Simulation summary

HSE06 on r2SCAN geometries predicts that an O atom (bonded to 2 In, 1 Ga and 1 Zn; 3.18 Å from the defect) at an O vacancy holding two H (charge +2; as one H on metal and a hydroxyl; the missing O was bonded to 1 In and 2 Ga; nearest metals Ga at 1.9 Å, Ga at 2.2 Å, In at 2.8 Å, In at 3.4 Å and In at 3.5 Å) in amorphous multicomponent oxide with In, Ga and Zn cations in a mole ratio of 3:1:1 (remark: such values missed their lab check; a learned potential made the glass) has a C_Q(¹⁷O) of 3.45 MHz. hybrid DFT (HSE06) gives an O vacancy near the interface of Al2SiO5 on GaN(0001) (0.8 Å into the amorphous Al2SiO5 from interface 1, the Ga face, (0001), of GaN against Al2SiO5, at a site bonded to 2 Al + 1 Ga) (remark: one site in one model) a total spin magnetic moment (q = +1) of 1 μ_B, a smallest Ga-Al spacing across the vacancy for defect charge +1 of 3.60 Å and a largest Hirshfeld atomic magnetic moment, on Ga, in charge state +1 of 0.50 μ_B. DFT (r2SCAN) predicts that a Ga atom (with a share of the trapped electrons; neighbours O at 1.87, 1.89 and 1.96 Å; nearest metal Zn at 2.37 Å; 2.72 Å from the defect) at an O vacancy holding one H (charge -1; as H on metal; the missing O was bonded to 1 Ga and 2 Zn; nearest metals Zn at 1.5 Å, Zn at 2.1 Å, Ga at 2.7 Å, Ga at 2.9 Å and Ga at 3.4 Å) in amorphous gallium-zinc oxide (1:1 Ga:Zn) (remark: such values missed their lab check; a learned potential made the glass; metals trap two of the electrons; the sign means little, as η is near 1) has a ⁷¹Ga quadrupole coupling C_Q (eQV_zz/h) of 23.9 MHz and an EFG tensor asymmetry of 0.97. hybrid DFT (HSE06) gives B at the C site with added H near the interface between SiO2 and 4H-SiC(11-20) (Δz = 2.2 Å into 4H-SiC from interface 1) (remark: one site in one model; shallow levels aren't counted; the passivant doesn't stay bonded at the defect; includes a wider rearrangement of the stack; its depth differs with its charge) a favored charge state with the Fermi energy at the 4H-SiC VBM of 2 e and a defect charge state with the Fermi level at the conduction band edge of 4H-SiC of 0.00 e. r2SCAN on r2SCAN+rVV10 geometries predicts that Cl-doped 2H-WS2 (P63/mmc, 6.25% of S sites substituted, 2.3×10²¹ cm⁻³) (3D bulk layered phase, charge-neutral ordered dopants, undoped r2SCAN+rVV10 cell, 3m dopant site, no spin-orbit) (remark: the same calculation in HSE06 missed its lab check; another form is close in energy, and other methods may prefer it) has a Drude effective mass in the c direction of the dopant-free host with the same number of electrons in rigid bands of 0.756 m₀ and an optical effective mass for E ⊥ c (pure host, rigid bands, equal electron count) of 0.600 m₀. DFT-PBEsol gives a single Cu atom adsorbed at a close-packed step of Pd(100) (remark: the same calculation in r2SCAN+rVV10 missed its lab check on metal adatoms) a step-foot adsorption energy, E_ads = E(slab+atom) − E(slab) − E(atom) of -4.074 eV. RPBE//rev-vdW-DF2 predicts that I-precovered Mo(321) (6.3 I per nm²) with adsorbed OH (surface cell area 1.11 nm²) (remark: the same calculation in rev-vdW-DF2 missed its lab check on clean surfaces) has an energy of formation from H2O(g) and H2(g) of -0.68 eV and an adsorption energy difference from the bare surface (positive if weaker) of 0.77 eV. r2SCAN ΔSCF on r2SCAN+rVV10 geometries gives a surface Hf atom (bonded to 6 O, and to O of the adsorbate; 1.1 Å below the adsorbate-free surface's top heavy atom) beside intact adsorbed SiMe3(OMe) on bare monoclinic HfO2(-111) (coverage 0.76 per nm²) (remark: its lab check passed, but had no case like this; its calibration, in a metal, may not carry over; less sure for a transition metal in a compound) a Hf 4f7/2 BE (vs. E_vac of the adsorbate-free surface, one-point calibration to experiment) of 21.90 eV.